Within PBE, a (1 1 0) slab of VNbN2 in Cmc2_1 (11.8 Å thick film) is found to have a N(E) within ~0.2 eV of EF of 0.504 states/eV per atom.
A film, in (110) orientation, of NbO (niobium monoxide) (roughly 8 Å in thickness, outermost Nb sites occupied by Ru) was studied in r²SCAN, where its N(E) within ~0.2 eV of EF equals 0.628 states/eV per atom.
A sheet of TiSn2SSe5 in Cm (2 layers) was studied in PBE+D3(BJ), where its N(E) within ~0.2 eV of EF equals 0.240 states/eV per atom.
A 2D sheet of 1T-titanium diselenide (layer number N = 1) was studied in PBE+D3(BJ), where its N(E) within ~0.2 eV of EF equals 0.303 states/eV per atom.
Within LDA, 1T-Nb2CS2 in P-3m1 is found to have a N(E) within ~0.2 eV of EF of 0.257 states/eV per atom.
Within PBE+SOC, Nb2GeSe in Imm2 (remark: doubtful) is found to have a N(E) within ~0.2 eV of EF of 0.201 states/eV per atom.
Within PBEsol, a (0 1 0) slab of WMoGeSi3 in Amm2 (4.6 Å thick film) (remark: doubtful) is found to have a N(E) within ~0.2 eV of EF of 0.734 states/eV per atom.
A (11-20) slab of Ag2GaSn in P-6m2 (6.5 Å thick film) was studied in PBEsol (remark: doubtful), where its N(E) within ~0.2 eV of EF equals 0.332 states/eV per atom.
The (001) surface of AuSn2 in I4/mmm (19.4 Å film) was studied in rev-vdW-DF2, where its N(E) within ~0.2 eV of EF equals 0.402 states/eV per atom.
Within PBE, the (001) surface of ZrAs2 in Pnma (4.6 Å film) (remark: doubtful) is found to have a N(E) within ~0.2 eV of EF of 0.126 states/eV per atom.
Within PBEsol, a (0 0 1) slab of ZrS (zirconium monosulfide) in P4/nmm (10.7 Å thick film) is found to have a N(E) within ~0.2 eV of EF of 0.575 states/eV per atom.
Within LDA, a 2D sheet of MoReS4 in Pm (4 layers thick) is found to have a N(E) within ~0.2 eV of EF of 0.467 states/eV per atom.
Within PBE, B20 MnSi in P213 is found to have a N(E) within ~0.2 eV of EF of 0.618 states/eV per atom, a spin polarization ratio near the Fermi energy of -51.83 % and a largest local spin magnetic moment μ_spin of 0.995 μ_B. Experiment gives MnSi (P213) an ordered moment of 0.4 μB (cubic B20, for Mn, helimagnetic ordered state).
A (11-20) slab of CoCu in P-6m2 (5.0 Å thick film) was studied in PBE, where its N(E) within ~0.2 eV of EF equals 1.091 states/eV per atom, its spin polarization ratio near the Fermi energy equals -62.69 % and its largest local spin magnetic moment μ_spin equals 1.884 μ_B.
Within LDA (VWN), a (1 1 0) slab of Ta (tantalum metal) in Im-3m (7.0 Å thick film) is found to have a N(E) within ~0.2 eV of EF of 1.304 states/eV per atom.
MgReN2 in P6_3/mmc was studied in r²SCAN, where its N(E) within ~0.2 eV of EF equals 0.721 states/eV per atom.
Within r²SCAN, a film, in (111) orientation, of LiZn (roughly 14 Å in thickness, outermost Li sites occupied by Cu) (remark: doubtful) is found to have a N(E) within ~0.2 eV of EF of 0.315 states/eV per atom.
A film, in (11-20) orientation, of TaN (tantalum mononitride) (roughly 7 Å in thickness, outermost Ta sites occupied by V) was studied in LDA, where its N(E) within ~0.2 eV of EF equals 0.638 states/eV per atom, its spin polarization ratio near the Fermi energy equals 11.12 % and its largest local spin magnetic moment μ_spin equals 0.978 μ_B.
Within PBEsol, zinc blende SnGe (remark: doubtful) is found to have a N(E) within ~0.2 eV of EF of 0.047 states/eV per atom.
A (1 1 1) slab of fluorite-type cobalt disilicide in Fm-3m (9.2 Å thick film) was studied in revPBE, where its N(E) within ~0.2 eV of EF equals 0.696 states/eV per atom.
Within PBEsol, a (0 1 0) slab of PtGe2 (platinum digermanide) in Pnnm (15.5 Å thick film) is found to have a N(E) within ~0.2 eV of EF of 0.447 states/eV per atom.
Within revPBE, CoCu3 in Pm-3m is found to have a N(E) within ~0.2 eV of EF of 0.933 states/eV per atom, an average band velocity magnitude at EF of 2.373 10⁵ m/s, a spin polarization ratio near the Fermi energy of -70.34 % and a largest local spin magnetic moment μ_spin of 1.314 μ_B.
The (10-10) surface of TaSiC2 in P63mc (13.9 Å film) was studied in vdW-DF-cx, where its N(E) within ~0.2 eV of EF equals 0.247 states/eV per atom.
Within PBE, the (0001) surface of hcp Co in P63/mmc (9.9 Å film) is found to have a N(E) within ~0.2 eV of EF of 0.937 states/eV per atom, a spin polarization ratio near the Fermi energy of -67.12 % and a largest local spin magnetic moment μ_spin of 1.766 μ_B.
A (0 0 1) slab of rutile molybdenum dioxide in P4_2/mnm (4.0 Å thick film) was studied in PBEsol, where its N(E) within ~0.2 eV of EF equals 0.283 states/eV per atom.
Within PBEsol, AgY in Pm-3m is found to have a N(E) within ~0.2 eV of EF of 0.650 states/eV per atom and an average band velocity magnitude at EF of 5.443 10⁵ m/s.
The (0001) surface of C40 NbSi2 in P6422 (8.8 Å film) was studied in r²SCAN, where its N(E) within ~0.2 eV of EF equals 0.722 states/eV per atom.
Within PBEsol, a (1 1 0) slab of PdNiGeSi in Pmm2 (7.0 Å thick film) is found to have a N(E) within ~0.2 eV of EF of 0.373 states/eV per atom.
Within r²SCAN, a (1 1 0) slab of body-centered cubic molybdenum (19.9 Å thick film) is found to have a N(E) within ~0.2 eV of EF of 0.652 states/eV per atom.
A (0 0 1) slab of C49 titanium disilicide in Cmcm (8.9 Å thick film) was studied in revPBE, where its N(E) within ~0.2 eV of EF equals 0.345 states/eV per atom.
A (11-20) slab of CrPtTe2 in P-3m1 (4.2 Å thick film) was studied in PBEsol, where its N(E) within ~0.2 eV of EF equals 0.523 states/eV per atom and its largest local spin magnetic moment μ_spin equals 2.829 μ_B.
Within PBE, a film, in (100) orientation, of TiGa3 (roughly 8 Å in thickness, outermost Ga sites occupied by Ge) is found to have a N(E) within ~0.2 eV of EF of 0.479 states/eV per atom.